With r²SCAN, we obtain for tetragonal Rh-Ni-Al compound Rh2NiAl3 (P4/mmm, No. 123) a volume of 12.7 Å^3/atom.